Au3InSbBi in P21/m, neutral Sb vacancy, 24-atom cell, from the pure elements / HSE06 (remark: doubtful: it includes the strain energy of another functional's geometry) / defect formation enthalpy ΔHf: 0.30 eV
scheelite-type LiBiF4, O on the F site (O_{F}), substitution level 1/16 / PBEsol / calculated largest eigenvalue gap in the neighborhood of the Fermi level: 4.057 eV / calculated energy gap between occupied and unoccupied states: 0.229 eV
AuIn2Sn2Sb in R-3m / WC (remark: doubtful: it includes the strain energy of another functional's geometry) / formation enthalpy: -0.03 eV atom⁻¹
Cu3Mo2O9 in P-1, Se substituting for Cu (site 1 of 3), 1 in 6 / PBEsol / density of states N(E) averaged over approximately EF ± 0.4 eV: 0.236 states/eV per atom / degree of spin polarisation around EF: -34.07 % / net spin magnetic moment per cell: 2.993 μB / largest local spin magnetic moment μ_spin: 0.484 μB
Sr5S4Se in C2/m, (100) surface, 6.1 Å film / HSEsol (remark: doubtful: it includes the strain energy of another functional's geometry) / surface formation energy: 1.22 J/m^2
In2Al6As3Sb5 in R3m / PBEsol / unit-cell parameter a: 4.294 angstrom / unit cell dimension c: 84.27 angstrom
SrRhGa3 in I4mm, (100) surface plane, 10.8 Å thick / PBEsol / work function: 3.69 eV
CdHg2ZnS4 in R3m / r²SCAN / unit-cell parameter a: 4.079 angstrom / unit cell dimension c: 40.38 angstrom
NaOsO3 in Pnma / PBEsol (remark: without LO-TO splitting) / top zone-centre optical mode: 744 cm⁻¹
CoPtNiAl in R3m / PBEsol / formation enthalpy: -0.18 eV atom⁻¹
K2P3 in Fmmm, neutral P self-interstitial (P_{i}), 30-atom supercell / HSE06 / largest displacement magnitude among host-lattice atoms: 1.267 angstrom
Ti3TaRu2 in P4/mmm, (110) surface plane, 8.6 Å thick / r²SCAN / work function: 4.44 eV